DFT results

the gas-phase reaction As(OiPr)3 → AsH(OiPr)2 + Me2CO | transition-state theory on CCSD(T)//PBE0-D3(BJ) (remark: not checked against measurements) | base-10 logarithm of the high-pressure limiting rate constant (in s⁻¹) at 200 °C -10.4 | base-10 logarithm of the high-pressure limiting rate constant (in s⁻¹) at 300 °C -6.3 | base-10 logarithm of the high-pressure limiting rate constant (in s⁻¹) at 400 °C -3.3
F dopant at the O site of amorphous Ga-Zn-O with cation ratio Ga:Zn = 1:1, at an O site originally bonded to Ga at 1.83 Å, Ga at 1.88 Å, Zn at 1.99 Å, Fermi level at the conduction band minimum, against ½F2 and ½O2 | r²SCAN (remark: a learned potential made the glass; not checked against measurements; one site in one model) | defect formation energy E^f[X^q] for q = +1 0.01 eV